First-principles data

Q: What does r²SCAN+rVV10 give for an orthorhombic YGe(010)/wurtzite-stannite Cu2MgSiSe4(010) stack (remark: this method failed a lab check: work of separation)?
A: The work of separation is 1.02 J m-2.